Calculated properties

At the r2SCAN level, Ca₆In₂O [Fm-3m, No. 225] shows a heat of formation of -1.01 eV atom⁻¹.